Calculated properties

r²SCAN gives La3Cu2Sn4 [C2/m] a shortest bond length from La to its first coordination sphere of 3.243 Å and a largest La–ligand distance in the first coordination shell of 3.627 Å.

HSE06 gives La2AgAs2O [C2/m] a shortest bond length from La to its first coordination sphere of 2.369 Å and a largest La–ligand distance in the first coordination shell of 2.489 Å.